| Crystal | Symmetry | Case | Functional | Remark | Result |
|---|---|---|---|---|---|
| intermetallic AgZrZn2 | P4/mmm, No. 123 | - | DFT-r2SCAN | without LO-TO splitting | top zone-centre optical mode 194 cm-1 |
| intermetallic TaMo8 | I4/mmm, No. 139 | pressurized to 4.5 GPa | DFT-PBEsol | without LO-TO splitting | top zone-centre optical mode 281 cm-1 |
| hafnium zirconium nitride (Hf3ZrN3) | R3m, No. 160 | - | DFT-HSE06 | - | mean atomic volume 13 Å³/atom |
| Cu2Sc2STe3 | C2 | +1% biaxial strain in the (100) plane | r2SCANh+SOC | - | calculated E_gap 0.4 eV |